rev-vdW-DF2//r2SCAN+rVV10 predicts that an inhibitor layer of iodoethane (bound by EtI → C2H4* + I* + ½ H2) on bare Ru(0001) (1.57 nm² cell) (remark: r2SCAN+rVV10 missed its lab check on layers' densities and losses; the first product reacted further) has a saturation coverage, until sites run out or further molecules gain over 1.9 eV less than the first of 2.5 molecules per nm². r2SCAN+rVV10 predicts that an inhibitor layer of imidazole (bound by imidazole → imidazole*) on amorphous SiO₂ with 4.1 OH/nm² (1.45 nm² cell) (remark: this method missed its lab check on layers' densities and losses; one patch of a glass that a learned potential made; the slab has a lower form; this layer may not form) has a saturation coverage, until sites run out or further molecules gain over 0.5 eV less than the first of 4.8 molecules per nm². ωB97M-V//r2SCAN+rVV10 predicts that an inhibitor layer of acetylacetone (enol) (bound by Hacac + OH* → C5H7O2* + H2O) on amorphous Al2O3 with 7.2 OH per nm² (1.11 nm² cell) (remark: r2SCAN+rVV10 missed its lab check on layers' densities and losses; one patch of a glass that a learned potential made; the slab has a lower form) has a saturation coverage, until sites run out or further molecules gain over 0.8 eV less than the first of 3.6 molecules per nm². RPBE//r2SCAN+rVV10 gives an inhibitor layer of (dimethylamino)trimethylsilane (bound by SiMe3(NMe2) → SiC5H14N* + ½ H2) on clean (111) surface of copper (1.48 nm² cell) (remark: r2SCAN+rVV10 missed its lab check on layers' densities and losses; the full layer is unfavourable at 200 °C and 100 Pa; the full layer's count is a toss-up; this layer may not form) a saturation coverage, until sites run out or further molecules gain over 0.5 eV less than the first of 2.7 molecules per nm². ωB97M-V//r2SCAN+rVV10 predicts that an inhibitor layer of acetic acid (bound by AcOH + H* → C2H3O2* + H2) on Si(100)-(2×1) with H-Si-Si-H surface dimers (one H per dimer atom) (1.18 nm² cell) (remark: r2SCAN+rVV10 missed its lab check on layers' densities and losses; this layer may not form) has a saturation coverage, until sites run out or further molecules gain over 0.5 eV less than the first of 6.8 molecules per nm². ωB97M-V//r2SCAN+rVV10 predicts that an inhibitor layer of butanethiol (bound by BuSH → C4H9S* + H*) on adsorbate-free amorphous HfO₂ (1.19 nm² cell) (remark: r2SCAN+rVV10 missed its lab check on layers' densities and losses; one more molecule would fit; one patch of a glass that a learned potential made) has a saturation coverage, until sites run out or further molecules gain over 0.5 eV less than the first of 1.7 molecules per nm². r2SCAN+rVV10 predicts that an inhibitor layer of (dimethylamino)trimethylsilane (bound by SiMe3(NMe2) → SiC3H9* + C2H6N*) on clean C54-TiSi₂(001) surface (1.57 nm² cell) (remark: this method missed its lab check on layers' densities and losses; the slab has a lower form) has a saturation coverage, until sites run out or further molecules gain over 0.5 eV less than the first of 1.3 molecules per nm². RPBE//r2SCAN+rVV10 predicts that an inhibitor layer of N,N-dimethylaniline (bound by PhNMe2 → C8H10N* + ½ H2) on clean (110) surface of molybdenum (1.54 nm² cell) (remark: r2SCAN+rVV10 missed its lab check on layers' densities and losses) has a saturation coverage, until sites run out or further molecules gain over 2.0 eV less than the first of 2.0 molecules per nm². optB88-vdW//r2SCAN+rVV10 predicts that an inhibitor layer of acetic acid (bound by AcOH → C2H3O2* + ½ H2) on bare Pt(111) (1.67 nm² cell) (remark: r2SCAN+rVV10 missed its lab check on layers' densities and losses) has a saturation coverage, until sites run out or further molecules gain over 0.5 eV less than the first of 7.2 molecules per nm². r2SCAN+rVV10 predicts that an inhibitor layer of hexamethyldisilazane (bound by SiMe3(NHSiMe3) → Si2C6H18N* + ½ H2) on clean (110) surface of tungsten (1.48 nm² cell) (remark: this method missed its lab check on layers' densities and losses; a molecule has in effect broken) has a saturation coverage, until sites run out or further molecules gain over 0.9 eV less than the first of 2.0 molecules per nm².